When a pair made of a Si vacancy and substitutional P on the Si site (V_Si–P_Si) in zinc-blende silicon carbide (in the lowest-energy configuration along its migration path) is calculated with HSE (remark: a rival form or path lies close; not checked against measurements), the P_min (q = 0), lowest principal value of the elastic dipole tensor Pij (P > 0 for expansion) is -34.8 eV, the intermediate eigenvalue of the elastic dipole tensor in charge state 0 (positive for lattice expansion) is -7.8 eV and the elastic dipole tensor, max. principal value (q = 0, > 0 for expansion) is 2.0 eV.